First-principles data

| Crystal | Symmetry | Case | Method | Remark | Result |
|---|---|---|---|---|---|
| titanium disilicide | Cmcm, orthorhombic | randomly distributed O interstitials, 6.1 per 100 lattice sites | DFT (PBEsol) | the interstitials may not be on their most stable site | energy change per interstitial if started instead on the site found by a later DFT search -0.12 eV |
| IrAl | Pm-3m | randomly placed interstitial N atoms, 11.8 per 100 lattice sites, begun on the site that a DFT search chose | LDA on PBEsol geometries | the interstitials may not be on their most stable site; many interstitials left their starting site; not fully relaxed | ΔE per interstitial, started instead from the MLIP-selected site -0.03 eV |